Formula	Space group	Method	Cell volume per atom [Å^3/atom]
NbMoN2	P-6m2	MACE-MPA-0 (machine-learned potential)	11